DFT results

CaWSeO$_3$ (#1) was studied in optB88-vdW (remark: doubtful: the cell and its end members may not have kept one structure), where its ΔH$_{mix}$ relative to CaWO$_4$ (I41/a) and CaWSe$_4$ (I41/a) equals 122.4 meV/atom.

CaWSe$_2$O$_2$ (#80) was studied in optB88-vdW (remark: doubtful: the cell and its end members may not have kept one structure), where its ΔH$_{mix}$ relative to CaWO$_4$ (I41/a) and CaWSe$_4$ (I41/a) equals 208.6 meV/atom.